Calculated properties

With HSE06 hybrid DFT, we obtain for Ca2GeI6 (space group R-3, #148) a calculated smallest valence-to-conduction band separation at the same k-point of 4.08 eV.
With HSE06 hybrid DFT, we obtain for Ca4Si3O9(OH)2 (space group Ama2, #40) a calculated smallest valence-to-conduction band separation at the same k-point of 6.60 eV.
With HSE06 hybrid DFT, we obtain for NaNi2S3 (space group R-3m, #166) a calculated smallest valence-to-conduction band separation at the same k-point of 1.38 eV.
Calculations on BaTlBi (space group P3m1, #156) with HSE06 hybrid DFT yield a calculated smallest valence-to-conduction band separation at the same k-point of 1.04 eV.
With r2SCAN meta-GGA, we obtain for Sr2BiTaO6 (space group Cmc21, #36) a calculated smallest valence-to-conduction band separation at the same k-point of 3.47 eV.
With HSE06 hybrid DFT, we obtain for calcium hafnate (CaHfO3) (space group R3c, #161) a calculated smallest valence-to-conduction band separation at the same k-point of 6.43 eV, a ρ of 6.79 g/cm³ and an energy relative to the most stable decomposition products of 12 meV per atom.
Calculations on KCO2(NO3) (space group Pm, #6) with r2SCAN meta-GGA yield a calculated smallest valence-to-conduction band separation at the same k-point of 3.83 eV.
With HSE06 hybrid DFT, we obtain for SiAsBr (space group P21/m, #11) a calculated smallest valence-to-conduction band separation at the same k-point of 1.45 eV.
With r2SCAN meta-GGA, we obtain for RbNaP3 (space group Fmmm, #69) a calculated smallest valence-to-conduction band separation at the same k-point of 0.85 eV.
Calculations on CaMg2As2 (space group P-3m1, #164) with HSE06+D3 yield a calculated smallest valence-to-conduction band separation at the same k-point of 2.68 eV, a ρ of 3.59 g/cm³ and an energy relative to the most stable decomposition products of -115 meV per atom. Experimentally, it has a density of 3.4 g/cm³ (Al2CaSi2 type, X-ray density).
Calculations on GaAl2AsSe3 (space group Pmm2) with HSE06 hybrid DFT yield a calculated smallest valence-to-conduction band separation at the same k-point of 2.19 eV.
Calculations on AgHF2 (space group P4/mmm) with HSE06 hybrid DFT yield a calculated smallest valence-to-conduction band separation at the same k-point of 3.66 eV.